1. monoclinic ZrO2 (space group P21/c), yttrium-hafnium pair (YZr–HfZr), charge +1, spin 1, about C1 symmetry, nucleus: Zr with 7 O at 2.09 to 2.18 Å, 2.18 Å from the atom with the most spin: r2SCAN on HSE06 geometries (remark: the isotropic part is numerically unsure by about 3 MHz; the isotropic part lacks core polarization; in a test radical the isotropic part was over 25% off the all-electron value) isotropic ⁹¹Zr HFCC 11.1 MHz
2. HfZrO4 (space group Pc), hafnium-site tungsten (WHf), polar orthorhombic phase, Hf and Zr in alternate (001) planes, charge -1, spin 3/2, about C1 symmetry, nucleus: Zr with 7 O at 2.05 to 2.29 Å, 3.42 Å from the atom with the most spin: PBEsol on HSE06 geometries (remark: hardly checked against measurements for such a metal; the isotropic part is numerically unsure by about 3 MHz; the isotropic part lacks core polarization) isotropic ⁹¹Zr HFCC -4.75 MHz
3. cubic Y2O3 (space group Ia-3), Ca on Y's site next to Zr on Y's site, charge +1, spin 1/2, on the Y site with 6 O at a mean 2.28 Å and the Y site with 6 O at a mean 2.28 Å, about C1 symmetry, nucleus: Zr with 6 O at 2.07 to 2.22 Å, part of the defect, 5.59 Å from the atom with the most spin: PBEsol on HSE06 geometries (remark: the isotropic part is numerically unsure by about 3 MHz; the isotropic part lacks core polarization) isotropic ⁹¹Zr HFCC 0.06 MHz
4. ZrSiO4 (space group I41/amd), F on O's site next to a vacancy of O, charge -2, spin 1/2, about Cs symmetry, nucleus: Zr with 6 O at 2.11 to 2.33 Å and 1 F at 2.26 Å, 3.38 Å from the atom with the most spin: HSE (remark: hardly checked against measurements for such a metal; much of the isotropic part may be the PAW potential's error; the isotropic part is numerically unsure by about 3 MHz; the orbital term is left out, and may be large; the isotropic part lacks core polarization) isotropic ⁹¹Zr HFCC 11.3 MHz
5. ferroelectric orthorhombic HfO2, zirconium-nitrogen pair (ZrHf–NO), charge 0, spin 1/2, on the O site with 3 Hf at a mean 2.10 Å, about C1 symmetry, nucleus: Zr with 6 O at 2.04 to 2.24 Å and 1 N at 2.19 Å, part of the defect, 2.19 Å from the atom with the most spin: HSE (remark: the isotropic part is numerically unsure by about 3 MHz; the electron may be partly the host's own; the isotropic part lacks core polarization) isotropic ⁹¹Zr HFCC 9.10 MHz
6. α-Al2O3 (space group R-3c), zirconium-magnesium pair (ZrAl–MgAl), charge -1, spin 1/2, about C1 symmetry, nucleus: Zr with 6 O at 1.97 to 2.21 Å, part of the defect and with the most spin: PBEsol on HSE06 geometries (remark: hardly checked against measurements for such a metal; much of the isotropic part may be the PAW potential's error; the isotropic part is numerically unsure by about 3 MHz; the orbital term is left out, and may be large; the isotropic part lacks core polarization) isotropic ⁹¹Zr HFCC 104 MHz